When the orthorhombic SnS(001) surface [P2_12_12_1, No. 19] (film thickness 13.9 Å) is calculated with HSE06 hybrid DFT, the electron affinity is 3.30 eV. As measured, SnS (Pnma) has an electron affinity of 3.65 eV (single crystal, 300 K, XPS and IPES). When the trigonal SrMg2F6(11-20) surface [P-31m, No. 162] (film thickness 5.2 Å) is calculated with HSE06 hybrid DFT, the electron affinity is 1.67 eV. We ran DFT (PBEsol) on the orthorhombic BaSr2O3(100) surface [Immm, No. 71] (film thickness 7.4 Å) and found that its electron affinity is 1.14 eV. We ran MS1 on the tetragonal GeSc2Te4(100) surface [I-4m2, No. 119] (film thickness 14.6 Å) and found that its electron affinity is 4.04 eV.